DFT results

DFT (r2SCAN) predicts that w-Al$_{0.75}$Sc$_{0.25}$N:Y with Y at 16.7% of cation sites (single-domain (0001) epitaxial film, -1% biaxial strain, alloy modeled by one Al$_{28}$Sc$_{12}$Y$_{8}$N$_{48}$ SQS) (remark: the same calculation in r2SCAN+rVV10 missed its lab check) has a d$_{33}$,eff of a clamped film along the film normal of 10.37 pm/V.
r²SCAN+rVV10 predicts that w-AlN:Y with Y at 16.7% of cation sites (single-domain (0001) epitaxial film, +2% biaxial strain, alloy modeled by one Al$_{40}$Y$_{8}$N$_{48}$ SQS) (remark: this method missed its lab check) has a d$_{33}$,eff of a clamped film along the film normal of 8.34 pm/V.
DFT (r2SCAN) predicts that wurtzite AlN with Lu on 16.7% of the cation sites ((0001) film at +3% biaxial strain, one quasi-random Al40Lu8N48 cell, single domain) (remark: the same calculation in r2SCAN+rVV10 missed its lab check) has a d$_{33}$,eff of a clamped film along the film normal of 10.88 pm/V.
r²SCAN+rVV10 gives polar orthorhombic (Pca21) ZrO2 with Mg on 3.12% of the cation sites and compensating vacancies on 1.56% of the O sites ((001) film at -2% biaxial strain, one quasi-random Zr31MgO63 cell, single domain, axis 1 the long one and 3 along the polarization as counted from fluorite) (remark: not checked against measurements; functionals disagree widely) a d$_{33}$,eff of a clamped film along the film normal of -1.82 pm/V.
r²SCAN+rVV10 predicts that w-AlN:B with B at 8.33% of cation sites (single-domain (0001) epitaxial film, -1% biaxial strain, alloy modeled by one Al$_{44}$B$_{4}$N$_{48}$ SQS) (remark: this method missed its lab check) has a d$_{33}$,eff of a clamped film along the film normal of 2.74 pm/V.
DFT (PBEsol) gives w-GaN:La with La at 16.7% of cation sites (single-domain (0001) epitaxial film, -1% biaxial strain, alloy modeled by one Ga$_{40}$La$_{8}$N$_{48}$ SQS) (remark: the same calculation in r2SCAN+rVV10 missed its lab check) a d$_{33}$,eff of a clamped film along the film normal of 2.94 pm/V.
DFT (r2SCAN) predicts that wurtzite AlN with Sc on 41.7% of the cation sites ((0001) film at -2% biaxial strain, one quasi-random Al28Sc20N48 cell, single domain) (remark: not checked against measurements) has a d$_{33}$,eff of a clamped film along the film normal of 7.99 pm/V.
DFT-LDA gives polar orthorhombic (Pca21) Hf$_{0.5}$Zr$_{0.5}$O$_{2}$ (single-domain (111) epitaxial film at +3% in-plane biaxial strain, single Hf$_{16}$Zr$_{16}$O$_{64}$ SQS, 1 ∥ long axis, 3 ∥ polarization defined relative to the fluorite phase) (remark: not checked against measurements) a d$_{33}$,eff of a clamped film along the film normal of 0.31 pm/V.
DFT (r2SCAN) gives polar orthorhombic Hf$_{0.5}$Zr$_{0.5}$O$_{2}$ (space group 29) with cation-site Mg at 3.12% and compensating O vacancies on 1.56% of the O sublattice (single-domain (111) epitaxial film at -2% in-plane biaxial strain, single Zr$_{16}$Hf$_{15}$MgO$_{63}$ SQS, 1 ∥ long axis, 3 ∥ polarization defined relative to the fluorite phase) (remark: not checked against measurements) a d$_{33}$,eff of a clamped film along the film normal of -3.55 pm/V.
DFT-LDA predicts that w-Al$_{0.67}$Sc$_{0.33}$N:Y with Y at 16.7% of cation sites (single-domain (0001) epitaxial film, -1% biaxial strain, alloy modeled by one Al$_{24}$Sc$_{16}$Y$_{8}$N$_{48}$ SQS) (remark: the same calculation in r2SCAN+rVV10 missed its lab check) has a d$_{33}$,eff of a clamped film along the film normal of 18.29 pm/V.
DFT (PBEsol) gives polar orthorhombic (Pca21) ZrO2 with Ge on 6.25% of the cation sites ((111) film at 0% biaxial strain, one quasi-random Zr30Ge2O64 cell, single domain, axis 1 the long one and 3 along the polarization as counted from fluorite) (remark: not checked against measurements) a d$_{33}$,eff of a clamped film along the film normal of -3.73 pm/V.
r²SCAN+rVV10 predicts that polar orthorhombic Hf$_{0.5}$Zr$_{0.5}$O$_{2}$ (space group 29) with cation-site Y at 6.25% and compensating O vacancies on 1.56% of the O sublattice (single-domain (001) epitaxial film at -2% in-plane biaxial strain, single Hf$_{15}$Zr$_{15}$Y$_{2}$O$_{63}$ SQS, 1 ∥ long axis, 3 ∥ polarization defined relative to the fluorite phase) (remark: not checked against measurements) has a d$_{33}$,eff of a clamped film along the film normal of -2.25 pm/V.
r²SCAN+rVV10 predicts that wurtzite AlN with Sc on 16.7% of the cation sites ((0001) film at -3% biaxial strain, one quasi-random Al40Sc8N48 cell, single domain) (remark: not checked against measurements) has a d$_{33}$,eff of a clamped film along the film normal of 3.27 pm/V.
r²SCAN+rVV10 predicts that (Ca, Zr)-codoped w-AlN with Ca on 8.33% and Zr on 8.33% of cation sites (single-domain (0001) epitaxial film, +3% biaxial strain, alloy modeled by one Al$_{40}$Ca$_{4}$Zr$_{4}$N$_{48}$ SQS) (remark: this method missed its lab check) has a d$_{33}$,eff of a clamped film along the film normal of 11.37 pm/V.
DFT (PBEsol) gives polar orthorhombic (Pca21) ZrO2 with Gd on 6.25% of the cation sites and compensating vacancies on 1.56% of the O sites ((001) film at +2% biaxial strain, one quasi-random Zr30Gd2O63 cell, single domain, axis 1 the long one and 3 along the polarization as counted from fluorite) (remark: not checked against measurements) a d$_{33}$,eff of a clamped film along the film normal of -5.50 pm/V.
r²SCAN+rVV10 predicts that polar orthorhombic (Pca21) HfO2 with uncompensated vacancies on 1.56% of the O sites ((001) film at -2% biaxial strain, Hf32O63 cell, single domain, axis 1 the long one and 3 along the polarization as counted from fluorite) (remark: not checked against measurements) has a d$_{33}$,eff of a clamped film along the film normal of -2.25 pm/V.
r²SCAN+rVV10 gives polar orthorhombic (Pca21) ZrO2 with Be on 3.12% of the cation sites and compensating vacancies on 1.56% of the O sites ((001) film at +2% biaxial strain, one quasi-random Zr31BeO63 cell, single domain, axis 1 the long one and 3 along the polarization as counted from fluorite) (remark: not checked against measurements) a d$_{33}$,eff of a clamped film along the film normal of -16.16 pm/V.
r²SCAN+rVV10 gives polar orthorhombic Hf$_{0.5}$Zr$_{0.5}$O$_{2}$ (space group 29) with cation-site Sc at 6.25% and compensating O vacancies on 1.56% of the O sublattice (single-domain (001) epitaxial film at -3% in-plane biaxial strain, single Hf$_{15}$Zr$_{15}$Sc$_{2}$O$_{63}$ SQS, 1 ∥ long axis, 3 ∥ polarization defined relative to the fluorite phase) (remark: not checked against measurements; functionals disagree widely) a d$_{33}$,eff of a clamped film along the film normal of -0.79 pm/V.
DFT (PBEsol) gives w-GaN:Y with Y at 33.3% of cation sites (single-domain (0001) epitaxial film, -3% biaxial strain, alloy modeled by one Ga$_{32}$Y$_{16}$N$_{48}$ SQS) (remark: the same calculation in r2SCAN+rVV10 missed its lab check) a d$_{33}$,eff of a clamped film along the film normal of 3.95 pm/V.
DFT (PBEsol) gives polar orthorhombic (Pca21) HfO$_{2}$ (coherently strained (111) film, +3% biaxial, single ferroelectric domain, 1-axis long, 3-axis parallel to the fluorite-referenced polarization) (remark: not checked against measurements) a d$_{33}$,eff of a clamped film along the film normal of -0.08 pm/V.
DFT (r2SCAN) predicts that w-AlN:Gd with Gd at 8.33% of cation sites (single-domain (0001) epitaxial film, -1% biaxial strain, alloy modeled by one Al$_{44}$Gd$_{4}$N$_{48}$ SQS) (remark: the same calculation in r2SCAN+rVV10 missed its lab check) has a d$_{33}$,eff of a clamped film along the film normal of 3.86 pm/V.
DFT (PBEsol) gives polar orthorhombic (Pca21) ZrO2 ((111) film at +1% biaxial strain, single domain, axis 1 the long one and 3 along the polarization as counted from fluorite) (remark: not checked against measurements) a d$_{33}$,eff of a clamped film along the film normal of -1.63 pm/V.
DFT (r2SCAN) predicts that w-ZnO:Mg with Mg at 16.7% of cation sites (single-domain (0001) epitaxial film, -2% biaxial strain, alloy modeled by one Zn$_{40}$Mg$_{8}$O$_{48}$ SQS) (remark: the same calculation in r2SCAN+rVV10 missed its lab check) has a d$_{33}$,eff of a clamped film along the film normal of 4.21 pm/V.
DFT (PBEsol) gives polar orthorhombic Hf$_{0.5}$Zr$_{0.5}$O$_{2}$ (space group 29) with cation-site Ga at 6.25% and compensating O vacancies on 1.56% of the O sublattice (single-domain (001) epitaxial film at -3% in-plane biaxial strain, single Hf$_{15}$Zr$_{15}$Ga$_{2}$O$_{63}$ SQS, 1 ∥ long axis, 3 ∥ polarization defined relative to the fluorite phase) (remark: not checked against measurements; functionals disagree widely) a d$_{33}$,eff of a clamped film along the film normal of 0.31 pm/V.